Calculated properties

4H-SiC (P63mc), As on Si's site next to interstitial F, 4H polytype, charge 0, on the Si site with 4 C at 1.88 to 1.89 Å, atom: F with 3 Si at 1.87 to 1.90 Å and 6 C at 2.26 to 2.31 Å, part of the defect; r2SCAN meta-GGA; Bader charge of F (ground state): -0.97 e
Ni(Me-amd)2 adsorbed on Ni/Si-terminated NiSi(111) precovered with 2.6 H per nm², 1.54 nm² cell, Me-amd: N,N'-dimethylacetamidinate; RPBE//rev-vdW-DF2 (remark: the same calculation in rev-vdW-DF2 missed its lab check on clean surfaces); adsorption energy (negative if bound): -1.91 eV; change in adsorption energy from the clean surface (positive if weaker): 0.45 eV
β-Si3N4 (P63/m), Hf on Si's site next to a vacancy of N, in its lowest form at each charge; DD-r2SCAN (remark: not checked against measurements); relaxation volume (charge 0): 6.6 Å³
reaction Rh(CH2CHCH2)(CO)2* + O* → Rh(CH2CHCH)(CO)2* + OH* on the Rh(100) surface; r2SCAN+rVV10//rev-vdW-DF2 (remark: this method puts whole depositions too far uphill); reaction energy (each species adsorbed separately): -0.23 eV